Simulation summary

Within r2SCAN, tetragonal potassium yttrium copper oxide (KYCu₂O₄) (space group P4/mmm) is found to have an average volume per atom of 13 A^3/atom.